α-OSn in #129 | Boltzmann equation in r²SCAN+rVV10 | fractional contribution of intermode tunnelling to κph at T = 300 K from the phonon Boltzmann equation in r2SCAN: 2.28 % | mean fractional phonon linewidth at T = 300 K from r²SCAN Boltzmann transport calculations: 4.13 %
MgO3Si post-perovskite in #63 | Boltzmann equation in r²SCAN | fractional contribution of intermode tunnelling to κph at T = 300 K from the phonon Boltzmann equation in r2SCAN: 4.05 % | r2SCAN Boltzmann-transport lattice thermal conductivity anisotropy (highest/lowest direction) at 300 K: 2.56 | smallest principal value of the lattice thermal conductivity tensor at 300 K from the Boltzmann transport equation with r²SCAN: 9.96 W m⁻¹ K⁻¹ | mean relative phonon linewidth at 300 K (r2SCAN): 1.7 % | κl,avg (300 K, phonon BTE, r2SCAN): 17.10 W m⁻¹ K⁻¹ [measured: MgO3Si (enstatite, Pbca): thermal conductivity = 4.34 W/(m K) (293 K)]
PbSnO3 in R-3 | Boltzmann equation in r²SCAN+rVV10 | fractional contribution of intermode tunnelling to κph at T = 300 K from the phonon Boltzmann equation in r2SCAN: 2.10 % | mean fractional phonon linewidth at T = 300 K from r²SCAN Boltzmann transport calculations: 1.43 % | κl,avg (300 K, phonon BTE, r2SCAN): 8.63 W m⁻¹ K⁻¹
Se2Si2Te in #9 | Boltzmann equation in r²SCAN+rVV10 | fractional contribution of intermode tunnelling to κph at T = 300 K from the phonon Boltzmann equation in r2SCAN: 12.75 % | r2SCAN Boltzmann-transport lattice thermal conductivity anisotropy (highest/lowest direction) at 300 K: 1.23 | smallest principal value of the lattice thermal conductivity tensor at 300 K from the Boltzmann transport equation with r²SCAN: 0.60 W m⁻¹ K⁻¹ | mean fractional phonon linewidth at T = 300 K from r²SCAN Boltzmann transport calculations: 2.76 % | κl,avg (300 K, phonon BTE, r2SCAN): 0.69 W m⁻¹ K⁻¹
Zn2GeTe4 in I-42m | Boltzmann equation in r²SCAN | fractional contribution of intermode tunnelling to κph at T = 300 K from the phonon Boltzmann equation in r2SCAN: 1.26 % | κph anisotropy (most conductive over least conductive direction) at T = 300 K in r2SCAN: 1.42 | smallest principal value of the lattice thermal conductivity tensor at 300 K calculated with the r²SCAN functional: 3.96 W m⁻¹ K⁻¹ | mean relative phonon linewidth at 300 K (r2SCAN): 1.1 % | κl,avg (300 K, phonon BTE, r2SCAN): 4.52 W m⁻¹ K⁻¹
CdPo in F-43m | Boltzmann equation in r²SCAN+rVV10 | fractional contribution of intermode tunnelling to κph at T = 300 K from the phonon Boltzmann equation in r2SCAN: 2.42 % | mean fractional phonon linewidth at T = 300 K from r²SCAN Boltzmann transport calculations: 3.14 %
BaCu2O2 in #141 | Boltzmann equation in r²SCAN | fractional contribution of intermode tunnelling to κph at T = 300 K from the phonon Boltzmann equation in r2SCAN: 10.76 % | r2SCAN Boltzmann-transport lattice thermal conductivity anisotropy (highest/lowest direction) at 300 K: 1.41 | smallest principal value of the lattice thermal conductivity tensor at 300 K calculated with the r²SCAN functional: 2.28 W m⁻¹ K⁻¹ | mean fractional phonon linewidth at T = 300 K from r²SCAN Boltzmann transport calculations: 4.14 % | κl,avg (300 K, phonon BTE, r2SCAN): 2.90 W m⁻¹ K⁻¹
NaSb in P21/c | Boltzmann equation in r²SCAN | fractional contribution of intermode tunnelling to κph at T = 300 K from the phonon Boltzmann equation in r2SCAN: 18.77 % | r2SCAN Boltzmann-transport lattice thermal conductivity anisotropy (highest/lowest direction) at 300 K: 1.97 | smallest principal value of the lattice thermal conductivity tensor at 300 K from the Boltzmann transport equation with r²SCAN: 0.53 W m⁻¹ K⁻¹ | mean relative phonon linewidth at 300 K (r2SCAN): 5.7 % | mean phonon thermal conductivity at 300 K calculated with the r2SCAN functional: 0.717 W m⁻¹ K⁻¹
AsBa2Br in #166 | Boltzmann equation in r²SCAN | fractional contribution of intermode tunnelling to κph at T = 300 K from the phonon Boltzmann equation in r2SCAN: 3.31 % | r2SCAN Boltzmann-transport lattice thermal conductivity anisotropy (highest/lowest direction) at 300 K: 2.31 | smallest principal value of the lattice thermal conductivity tensor at 300 K from the Boltzmann transport equation with r²SCAN: 1.00 W m⁻¹ K⁻¹ | mean fractional phonon linewidth at T = 300 K from r²SCAN Boltzmann transport calculations: 2.17 % | mean phonon thermal conductivity at 300 K calculated with the r2SCAN functional: 1.9 W m⁻¹ K⁻¹
BeLi2O4Si in #7 | Boltzmann equation in r²SCAN | fractional contribution of intermode tunnelling to κph at T = 300 K from the phonon Boltzmann equation in r2SCAN: 2.00 % | r2SCAN Boltzmann-transport lattice thermal conductivity anisotropy (highest/lowest direction) at 300 K: 1.10 | smallest principal value of the lattice thermal conductivity tensor at 300 K calculated with the r²SCAN functional: 25.61 W m⁻¹ K⁻¹ | mean fractional phonon linewidth at T = 300 K from r²SCAN Boltzmann transport calculations: 0.70 % | κl,avg (300 K, phonon BTE, r2SCAN): 27.25 W m⁻¹ K⁻¹
GeNa2O4Zn in #7 | Boltzmann equation in r²SCAN | fractional contribution of intermode tunnelling to κph at T = 300 K from the phonon Boltzmann equation in r2SCAN: 5.67 % | κph anisotropy (most conductive over least conductive direction) at T = 300 K in r2SCAN: 1.48 | smallest principal value of the lattice thermal conductivity tensor at 300 K calculated with the r²SCAN functional: 5.14 W m⁻¹ K⁻¹ | mean relative phonon linewidth at 300 K (r2SCAN): 2.3 % | κl,avg (300 K, phonon BTE, r2SCAN): 6.38 W m⁻¹ K⁻¹
BiSb3Te6 in #160 | Boltzmann equation in r²SCAN+rVV10 | fractional contribution of intermode tunnelling to κph at T = 300 K from the phonon Boltzmann equation in r2SCAN: 15.50 % | mean fractional phonon linewidth at T = 300 K from r²SCAN Boltzmann transport calculations: 3.30 % | κl,avg (300 K, phonon BTE, r2SCAN): 1.25 W m⁻¹ K⁻¹ [measured: Bi0.5Sb1.5Te3 (alloy, R-3m): thermal conductivity = 0.9 W/(m K) (298 K, lattice part, p-type, excess Te)]